DFT results

At the LDA level, substitutional zirconium on the calcium site in Ca-Nb-Rh compound CaNbRh (No. 129) (1/8 substitution) shows a DOS near E$_{F}$ (about ±0.4 eV) of 0.804 states/eV per atom. At the SevenNet-l3i5 (machine-learned potential) level, Mo substituting for Hf in 1T-HfSe2 (P-3m1) (1 in 9) (remark: doubtful: it includes the strain energy of another functional's geometry) shows an energy of substitution of 3.05 eV. According to PBEsol, a (11-20) slab of BaCaCu$_{2}$Si$_{2}$ (barium calcium copper silicide) (No. 164) (slab thickness = 6.1 Å) has an E$_{surf}$ of 1.04 J/m^2. According to PBEsol, Y$_{3}$Fe$_{2}$Ge$_{7}$ (yttrium iron germanide) (No. 10) has a DOS near E$_{F}$ (about ±0.4 eV) of 0.570 states/eV per atom. At the r2SCAN level, HfZr$_{2}$C$_{3}$ (hafnium zirconium carbide) (No. 139) shows a formation energy from the elements of -1.09 eV/atom. At the r2SCAN level, substitutional platinum on the vanadium site in karelianite (divanadium trioxide) (1/16 substitution) shows a DOS near E$_{F}$ (about ±0.4 eV) of 0.446 states/eV per atom, a near-E$_{F}$ spin polarization of 96.53 %, a total spin magnetic moment of the cell of 27 μB and a maximum local spin moment of 1.676 μB. At the r2SCAN level, a (110) slab of Mg-Sc-Ni compound MgSc$_{5}$Ni$_{4}$ (No. 123) (slab thickness = 4.5 Å) shows an E$_{surf}$ of 1.26 J/m^2. At the MS-PBEl level, the (010) surface of ScWO4 (Cmmm) (3.5 Å film) shows an electron work function of 3.32 eV. According to r2SCAN, ditantalum pentoxide (Ta$_{2}$O$_{5}$) (No. 65) has an a of 3.838 Å, a b of 13.03 Å and a cell length c of 3.858 Å. According to HSE06, a neutral vacant aluminum site (next to 8 Al, 2 Cu and 2 Ti) in Ti-Ag-Cu-Al compound TiAgCuAl$_{9}$ (No. 99) (24-atom supercell) has a DOS near E$_{F}$ (about ±0.4 eV) of 0.382 states/eV per atom. According to PBEsol, CoCu2 (I4/mmm) has a total magnetic moment per atom of 0.52 μB/atom. At the rVV10 level, NiBi$_{2}$F$_{8}$ (nickel bismuth fluoride) (No. 12) (remark: not the ground state) shows a formation energy from the elements of -2.28 eV/atom. At the r2SCAN level, InAl$_{3}$PAs$_{3}$ (No. 160) shows a formation energy from the elements of -0.57 eV/atom. According to PBEsol+DMFT, the Fe-Co compound Fe$_{8}$Co (No. 139) has a largest local d moment surviving at long times in the paramagnet of 1.794 μB and a largest unscreened (instantaneous) d-shell local moment of 2.351 μB. At the HSE06 level, Mg$_{4}$As$_{3}$P$_{5}$ (No. 1) shows a conduction-band effective mass of 0.47 m_e. According to mTASK, a (100)-oriented Cd$_{3}$STe$_{2}$ surface (No. 44) (slab thickness = 11.1 Å) has a VBM depth below vacuum of 5.65 eV. According to HSE06, the (100) surface of Sr2In2O5 (C2/m) (9.6 Å film) has an E$_{surf}$ of 0.57 J/m^2. According to rVV10, substitutional tin on the arsenic site in ScAsS$_{3}$ (No. 62) (1/8 substitution) (remark: doubtful: the moment doesn't fit the electron count, so bands are partly filled on this k-mesh) has a total spin magnetic moment of the cell of 0.533 μB and a maximum local spin moment of 0.083 μB. At the PBEsol level, the Hf-Mo-In compound Hf$_{2}$MoIn (No. 123) shows an atomic volume of 19.4 Å³/atom. At the r2SCAN level, Y$_{6}$P$_{5}$As (No. 12) shows a separation of the closest pair of atoms of 2.825 Å. According to HSE06, a (100) slab of Ba-Mg-Pt-Al compound BaMgPt$_{2}$Al (No. 119) (slab thickness = 8.6 Å) (remark: doubtful) has a DOS near E$_{F}$ (about ±0.2 eV) of 0.399 states/eV per atom. At the LDA level, a (001) slab of ZrCoGe (zirconium cobalt germanide) (No. 62) (slab thickness = 10.7 Å) shows an electron work function of 3.69 eV. In the lab, undoped ZrS3 (monoclinic, P21/m) shows an optical gap of 2.17 eV (single crystal, optical transmission). At the DSH level, substitutional aluminum on the zirconium site in zirconium trisulphide (ZrS$_{3}$) (No. 11) (1/8 substitution) (remark: doubtful) shows a calculated largest energy gap near the Fermi level of 0.961 eV. At the PBEsol+D3(BJ) level, a (010) slab of Sr-Ga-Bi compound SrGaBi (No. 62) (slab thickness = 9.7 Å) (remark: doubtful: the gap is so narrow that the bands may be crossed or inverted) shows a calculated smallest direct gap of 0.150 eV. According to HLE17, PbCd3Se2TeS (Fmm2) has a calculated band gap E$_{g}$ of 1.58 eV. At the HISS level, a (100) slab of Y-Au-Ga compound YAu$_{2}$Ga$_{2}$ (No. 129) (slab thickness = 8.5 Å) (remark: doubtful: the cells may differ in a second way, such as a distortion that only some of them made, so their differences needn't come from the stated change) shows a DOS near E$_{F}$ (about ±0.2 eV) of 0.329 states/eV per atom. According to r2SCAN, neutral gallium on the indium site (site 2 of 6) in In$_{6}$GaP$_{6}$Sb (No. 8) (42-atom supercell) has an average nearest-neighbor outward relaxation at the defect site of -0.142 Å and a maximum host-atom displacement of 0.148 Å. At the LDA level, a (010)-oriented PbGe$_{2}$F$_{6}$ surface (No. 12) (slab thickness = 13.9 Å) (remark: doubtful: it includes the strain energy of another functional's geometry) shows an E$_{surf}$ of 0.09 J/m^2. According to r2SCAN+SOC, a neutral vacant nitrogen site (next to 6 Ti) in HfTiInN (hafnium titanium indium nitride) (No. 164) (32-atom supercell) has a DOS near E$_{F}$ (about ±0.4 eV) of 0.501 states/eV per atom. According to r2SCAN, a (100) slab of Cs$_{2}$CuMnCl$_{6}$ (cesium copper manganese chloride) (No. 139) (slab thickness = 7.2 Å) has an electron affinity of 5.48 eV. According to r2SCAN, a (100)-oriented Na$_{4}$OI$_{2}$ surface (No. 139) (slab thickness = 11.6 Å) has a VBM depth below vacuum of 4.50 eV. According to PBEsol, the (001) surface of Co4GaSe8 (F-43m) (15.0 Å film) has a calculated band gap E$_{g}$ of 0.00 eV.